formula & space group & system & method & directionally averaged hole mobility at room temperature [cm²/Vs] & hole mobility parallel to the applied stress at room temperature [cm²/Vs] & average hole mobility perpendicular to the stress at room temperature [cm²/Vs] & expt. \\
\hline
2H-WSe2 & P63/mmc & -0.5% uniaxial strain along [11-20] & PBEsol on HSE06 bands+SOC & 425.6 & 467.3 & 404.7 & unstrained WSe2 (P63/mmc): hole mobility = 80 cm²/(V s) \\